At the PBEsol level, delta′-dititanium nitride(001) surface (film thickness 4.4 Å) shows a work function of 3.37 eV. At the PET-MAD-S 1.6 (machine-learned potential) level, InGa2Sb3 in I-4m2 shows a volume of 30.9 Å³/atom. At the PBE0@PBE level, a sheet of Sb8Te7S5 (remark: doubtful) shows an electron affinity of 3.81 eV. According to PBEsol, the (010) surface of Mg2SnO4 in Pbam (4.9 Å film) has an ionization energy of 6.23 eV. According to LDA, a freestanding sheet of TiSSe in P3m1 (1-layer) has a cleavage energy of 0.31 J/m2. According to PBE, the (001) surface of InNbO4 in P2/c (5.2 Å film) has an electron affinity of 4.41 eV. According to PBEsol, F substituting for O in rutile TiO2 in P42/mnm (1 in 16) (remark: doubtful) has a net spin moment of the cell of 0.268 μB and a largest spin moment on one atom of 0.045 μB. According to PET-OMat-S (machine-learned potential), the (100) surface of CsPbBr3 in I4/mcm (12.5 Å film) has a surface energy of 0.10 J/m2.